First-principles data

With r²SCAN, we obtain for Mn<sub>23</sub>C<sub>6</sub> (111) (Fm-3m) (top layer 3 Mn, then 3 Mn and 2 C) an outward relaxation of surface Mn atoms relative to the slab center of 0.08 Å.
With r²SCAN, we obtain for the (001) surface of LaPtGa (Pnma) (ending in Ga over Pt) an outward relaxation of surface Ga atoms relative to the slab center of -0.06 Å.
Calculations on the (10-1) face of diselenium pentoxide (Se<sub>2</sub>O<sub>5</sub>) (P2<sub>1</sub>/c) (top layer a half layer of O, then O, O, SeO, a half layer of O and Se) with r2SCAN+rVV10 yield an outward relaxation of surface O atoms relative to the slab center of -0.12 Å.
With r²SCAN, we obtain for the (10-10) surface of LuCuSi (P63/mmc) (ending in half a plane of Lu over CuSi) an outward relaxation of surface Lu atoms relative to the slab center of -0.31 Å.
Calculations on beta-vanadium(IV) oxide sulfate (011) (top layer a half layer of O, then S, a half layer of O and 2 O) with r2SCAN+U yield an outward relaxation of surface O atoms relative to the slab center of -0.05 Å.
With r2SCAN+rVV10, we obtain for the (01-15) face of gallium(III) sulfide (Ga<sub>2</sub>S<sub>3</sub>) (R-3m) (top layer S, then Ga<sub>2</sub>S) an outward relaxation of surface S atoms relative to the slab center of 0.48 Å.
Calculations on Ba<sub>2</sub>TmInSe<sub>5</sub> (100) (Cmc2<sub>1</sub>) (top layer a half layer of Ba<sub>2</sub>TmInSe<sub>5</sub>, then Ba<sub>2</sub>TmInSe<sub>5</sub>) with r2SCAN+rVV10 yield an outward relaxation of surface Ba atoms relative to the slab center of -0.11 Å, an outward relaxation of surface Tm atoms relative to the slab center of -0.59 Å and an outward relaxation of surface In atoms relative to the slab center of -0.28 Å.
Calculations on the (001) face of ytterbium rhodium silicide (YbRh<sub>2</sub>Si<sub>2</sub>) (I4/mmm) (top layer a half layer of Yb, then Si) with r²SCAN yield an outward relaxation of surface Yb atoms relative to the slab center of -0.28 Å.